Fe6CN2 (space group P-31m)
functional: optB88-vdW
density of states within about 0.2 eV of the Fermi level: 0.981 states/eV per atom
spin polarisation near the Fermi level: -50.31 %
largest spin moment on one atom: 1.438 μB

Co2PtMn (space group Pmmm)
functional: MACE-MPA-0 (machine-learned potential)
volume: 12.8 Å³/atom

orthorhombic Pt4SiGe3 (space group #25)
functional: OFR2
density of states within about 0.2 eV of the Fermi level: 0.836 states/eV per atom

C4Se6 (space group P21/c), at 2 GPa
functional: SevenNet-0+D3(BJ) (machine-learned potential)
remark: doubtful: it relaxed to a cell whose proportions differ from the given one's by over 8%
volume: 18.6 Å³/atom

triclinic SiO2 (space group #1)
functional: LDA
calculated band gap: 5.62 eV
experiment: SiO2 (amorphous, fused silica): band gap = 9.0 eV (298 K)

orthorhombic Ta-Nb-Co-Ni compound TaNbCo3Ni3 (space group #38)
functional: PBEsol
bulk modulus: 255 GPa

tetragonal Ba-Eu-Y compound BaEu4Y4 (space group #139)
functional: PBEsol
density of states within about 0.2 eV of the Fermi level: 1.647 states/eV per atom
spin polarisation near the Fermi level: 14.51 %
shear modulus (Hill average): 14.34 GPa
Young's modulus (Hill average): 36.04 GPa
elastic constant C11: 49.11 GPa
elastic constant C12: 3.47 GPa

tetragonal Mo-Co-Ni compound Mo3Co4Ni5 (space group #123), -2.25% strain applied along the [110] axis
functional: EAM (force field)
remark: doubtful
volume: 12.0 Å³/atom

tetragonal Ba2CaCu2Tl2O8 (space group #139), +0.8% strain applied along the [100] axis
functional: PBEsol
calculated band gap: 0.00 eV

hexagonal U-Ni-Al compound U2Ni3Al (space group #194), +2.4% strain applied along the [11-20] axis
functional: PBEsol+SOC
remark: doubtful
net magnetic moment: 0.24 μB/atom

trigonal Hf4S4Se3Te (space group #156)
functional: r2SCAN+D3(BJ)
density of states within about 0.4 eV of the Fermi level: 0.184 states/eV per atom

mixed-valence perovskite CsAuBr3, ε_biax = -0.8% in the (001) plane
functional: r2SCAN
calculated band gap: 0.58 eV
experiment: unstrained CsAuBr3 (I4/mmm): band gap = 1.6 eV